Crystal	Space group	Theory	Result
Cs2RuF2IBr3	Fmm2	HSE06	avg. NN distance (I) 2.698 angstrom
W2O3IBr3	Cm	r2SCAN+rVV10	avg. NN distance (I) 2.794 angstrom; avg. NN distance (Br) 2.537 angstrom
KGeF2I	P2_1/m	PBEsol	avg. NN distance (I) 2.960 angstrom
Cs4Pb2Cl4I3Br	Amm2	HSE06	avg. NN distance (I) 3.232 angstrom